Compound	Space group	Theory	Cell volume per atom [Å³/atom]
Fe<sub>3</sub>UO<sub>6</sub>	R-3, rhombohedral	r2SCAN+rVV10	12.0
Cs<sub>2</sub>MnF<sub>5</sub>	I4mm, tetragonal	r2SCAN+U	22.4